Simulation summary

RPBE predicts that O segregated interstitially to the Σ9 (114)[1-10] STGB in bcc W (GB area per O atom 0.21 nm², pulled perpendicular to the GB at 0 K with Poisson contraction suppressed, GBs spaced 13 Å apart in a 34-site bicrystal of minimum transverse size 4.5 Å) (remark: not checked against measurements; the boundary with O rearranged before its highest stress) has an ideal tensile strength change Δσ_max/σ_max(clean GB) of -20.4 %.
PBEsol predicts that Re substituting for Mo at the Σ3 (111)[1-10] symmetric tilt grain boundary in bcc Mo (GB area per Re atom 0.17 nm², pulled perpendicular to the GB at 0 K with Poisson contraction suppressed, GBs spaced 14 Å apart in a 30-site bicrystal of minimum transverse size 4.5 Å) (remark: not checked against measurements; too small to tell from the scatter between runs) has an ideal tensile strength change Δσ_max/σ_max(clean GB) of -4.6 %.